Compound	Symmetry	Method	Result
IrICl2	P-1, #2	r²SCAN+rVV10	depth of the monolayer valence band maximum below the vacuum level 5.85 eV; electron affinity (EA) of a single layer 3.96 eV; layer thickness d (between outermost atomic centres) 2.96 angstrom; centre-to-centre layer separation in the crystal 6.02 angstrom; shortest interlayer contact 3.75 angstrom
NaVO2(IO3)2·H2O	P2_1, #4	r²SCAN+rVV10	depth of the monolayer valence band maximum below the vacuum level 7.70 eV; electron affinity (EA) of a single layer 4.23 eV; layer thickness d (between outermost atomic centres) 9.74 angstrom; centre-to-centre layer separation in the crystal 8.48 angstrom; shortest interlayer contact 1.92 angstrom
LiScI4	C2/m	r²SCAN+rVV10	depth of the monolayer valence band maximum below the vacuum level 6.42 eV; electron affinity (EA) of a single layer 4.54 eV; layer thickness d (between outermost atomic centres) 3.42 angstrom; relaxation strain of the exfoliated layer 0.0 %; centre-to-centre layer separation in the crystal 6.81 angstrom; shortest interlayer contact 4.19 angstrom
BiCmI6	C2, #5	r²SCAN+rVV10	depth of the monolayer valence band maximum below the vacuum level 6.78 eV; electron affinity (EA) of a single layer 3.90 eV; monolayer total magnetic moment 7 μB per formula unit; layer thickness d (between outermost atomic centres) 3.58 angstrom; centre-to-centre layer separation in the crystal 7.00 angstrom; shortest interlayer contact 4.24 angstrom